Calculated properties

Task: estimate the mBEEF result for W$_{5}$Nb$_{2}$ (No. 166) (+2% biaxial strain in the (11-20) plane).
Answer: density of states within about 0.2 eV of the Fermi energy 0.416 states/eV per atom

Task: estimate the LDA result for CuCo$_{2}$Ti$_{3}$ (No. 123) (+0.75% shear strain between [001] and [100]).
Answer: density of states within about 0.2 eV of the Fermi energy 1.218 states/eV per atom

Task: estimate the GGA-PBEsol result for IrOs$_{5}$ (No. 38) (remark: doubtful).
Answer: density of states within about 0.2 eV of the Fermi energy 0.572 states/eV per atom

Task: estimate the optB88-vdW result for Ga$_{2}$Ir$_{2}$ScSr (No. 164).
Answer: density of states within about 0.2 eV of the Fermi energy 0.341 states/eV per atom